First-principles data

Compound, Symmetry, Theory, E_form [eV per atom]
Mn₈Sn₅, No. 62, DFT-r2SCAN, -0.06